First-principles data

compound; symmetry; method; remark; result
double perovskite OsLa2NaO6; -; DFT (r2SCAN); -; "B/G 2.12; longitudinal sound velocity 5.10 km s⁻¹; shear sound velocity 2.75 km s⁻¹; Debye velocity 3.07 km s⁻¹; Debye temperature T_D 384 K; amorphous limit of the lattice thermal conductivity 1.0 W m⁻¹ K⁻¹"
CoCaTeO5; C2/c, No. 15; r2SCAN+U; -; "average QTAIM atomic volume of Ca 12.8 Å³; average QTAIM atomic volume of Co 11.3 Å³; average QTAIM atomic volume of Te 8.5 Å³; average QTAIM atomic volume of O 14.4 Å³"
Cu3La2Si; Fmmm, No. 69; DFT (r2SCAN); -; "mean Bader charge on lanthanum atoms 1.49 e; mean Bader charge on copper atoms -0.66 e; mean Bader charge on silicon atoms -1.00 e"
Ba2In5As5; Pnma; r2SCAN+rVV10; -; "average QTAIM atomic volume of Ba 28.3 Å³; average QTAIM atomic volume of In 23.9 Å³; average QTAIM atomic volume of As 32.7 Å³"
Al2Cs3H9; P63/mmc, No. 194; r2SCAN shifted to the HSE06 gap; -; "RI (long-wavelength limit) 1.72; clamped-ion dielectric permittivity ε(∞) 2.97; RI at 589 nm 1.76; static electronic birefringence 0.029; birefringence value (Δn) at λ = 589 nm 0.032; V_d 28"
AcSnF7; P21; DFT (r2SCAN); -; "average QTAIM atomic volume of Ac 21.4 Å³; average QTAIM atomic volume of Sn 9.2 Å³; average QTAIM atomic volume of F 16.7 Å³"
Al15ZrTb4; R-3m, No. 166; DFT (r2SCAN); -; volume per atom 18.7 Å^3/atom
GaZn3Au7; C2/m, No. 12; DFT (r2SCAN); -; "occupation n_4p per Ga atom 2.5; centroid of the occupied Ga 4p PDOS (E_F = 0) -3.84 eV"
SnCrLaO6; P-31c, No. 163; r2SCAN+U; -; density 5.61 g/cm^3
Bi3Au8Sr; R3m, No. 160; DFT (r2SCAN); -; "stiffness coefficient c11 130 GPa; stiffness coefficient c12 86.5 GPa; stiffness coefficient c13 72.2 GPa; stiffness coefficient c33 130 GPa; stiffness coefficient c44 20.1 GPa; stiffness coefficient c14 -0.6 GPa"
YSc2Mg; I4/mmm; DFT (r2SCAN); -; "main component V_zz of the EFG tensor at Y 0.57 ×10²¹ V/m²; Y quadrupolar asymmetry parameter η_Q 0.00; main component V_zz of the EFG tensor at Mg -0.44 ×10²¹ V/m²; Mg quadrupolar asymmetry parameter η_Q 0.00; absolute value of eQV_zz/h at the magnesium nucleus 2.12 MHz; max. NQR freq. (Mg) 0.637 MHz"
Ni5Y2B4; C2/m, No. 12; DFT (r2SCAN); -; "average QTAIM atomic volume of Y 14.4 Å³; average QTAIM atomic volume of Ni 13.0 Å³; average QTAIM atomic volume of B 8.9 Å³"
Pt6NiCo2; Fmmm, No. 69; DFT (r2SCAN); -; "local magnetic moment on Co 2.28 μ_B; local magnetic moment on Ni 1.04 μ_B"
Cd3In2Te6; C2; r2SCAN+rVV10; -; volume per atom 34.9 Å^3/atom
CaRbAs; P4/nmm, No. 129; r2SCAN+rVV10 shifted to the HSE06 gap; -; "RI (long-wavelength limit) 2.36; clamped-ion dielectric permittivity ε(∞) 5.55; RI at 589 nm 2.67; static electronic birefringence 0.022; birefringence value (Δn) at λ = 589 nm 0.018; photon energy hν at the 1 per micron onset of direct absorption 2.42 eV"
Li6ZnO4; P42/nmc; DFT (r2SCAN); -; "absolute value of eQV_zz/h at the oxygen nucleus 2.14 MHz; max. NQR freq. (O) 0.639 MHz"
RuFe2Sr3O9; P-3m1, No. 164; r2SCAN+U; -; "volume scaling exponent of the magnetic moment 0.24; hydrostatic bulk modulus 168 GPa"
Zn2Pt9Pd; P4/mmm, No. 123; DFT (r2SCAN); -; bulk elastic modulus 241 GPa
ordered Cs0.5K1.5CdPb; Pm, No. 6; r2SCAN+SOC; -; "valence-band spin splitting 44 meV; spin splitting Δ_CB 81 meV; conduction-band spin-splitting coefficient α 1.2 eV Å"
Cu2ScY2; P4/mbm, No. 127; DFT (r2SCAN); -; "daylight transmittance of a 10 nm film 47 %; width of the photon-energy range with hyperbolic dispersion 0.00 eV; average interband ε₂ between 800 and 2500 nm 45"
Al3RuSc2; P63/mmc, No. 194; DFT (r2SCAN); -; local magnetic moment on Sc 0.12 μ_B
TlFrS4; P1, No. 1; r2SCAN+rVV10; -; electron effective mass m* 0.85 m0
Ga2ZnPtLa; Imm2, No. 44; DFT (r2SCAN); metallic, and in good metals electrons carry most of the heat; "B/G 2.69; longitudinal sound velocity 4.01 km s⁻¹; shear sound velocity 2.00 km s⁻¹; Debye velocity 2.24 km s⁻¹; Debye temperature T_D 247 K; amorphous limit of the lattice thermal conductivity 0.61 W m⁻¹ K⁻¹"
V2CaO4; P21/c, No. 14; r2SCAN+U shifted to the HSE06 gap; -; "principal refractive index at 589 nm (41° from a) 2.17; index of refraction at 589 nm for light polarized 42° from the c-axis 2.26; index of refraction for b-polarized light (589 nm) 2.31"
Au2PdMg3Y3; P-62m, No. 189; DFT (r2SCAN); -; "free-carrier plasma energy without interband screening 3.81 eV; smallest principal value of unscreened ħω_p 3.18 eV; lowest plasmon energy 9.66 eV; plasmonic FOM (−Re ε/Im ε) at 633 nm 0.42; total solar absorptance of an opaque surface 35 %; daylight transmittance of a 10 nm film 29 %"
NiLa3; Pnma, No. 62; DFT (r2SCAN); -; "ε″ (interband, 3 eV) 11; ε″ (interband, 5 eV) 4.5"
RuNiAs; P21/m, No. 11; DFT (r2SCAN); -; "average QTAIM atomic volume of Ni 10.2 Å³; average QTAIM atomic volume of Ru 14.9 Å³; average QTAIM atomic volume of As 13.6 Å³"
OsV; Pm-3m, No. 221; DFT (r2SCAN); -; magnetic moment 0.37 Bohr magnetons per atom
TaAg6F12; R-3, No. 148; hybrid DFT (HSE06); -; calculated spin-resolved band gap (one channel) 3.27 eV
Al3EuCaO7; P21, No. 4; DFT (r2SCAN); -; magnetic moment 0.50 Bohr magnetons per atom
Al4CuY3; Pmmn, No. 59; DFT (r2SCAN); -; "free-carrier plasma energy without interband screening 2.61 eV; smallest principal value of unscreened ħω_p 2.28 eV; lowest plasmon energy 13.46 eV; plasmonic FOM (−Re ε/Im ε) at 633 nm 0.14; total solar absorptance of an opaque surface 43 %; daylight transmittance of a 10 nm film 27 %"
ordered K0.5NaLi0.5RhO3; C2/m, No. 12; DFT (r2SCAN); -; "m_n* at 2° to the bc-plane normal 3.8 m0; effective mass m_n* for electrons 2° away from the c axis 5.3 m0; electron mass parallel to the b-axis 8.9 m0"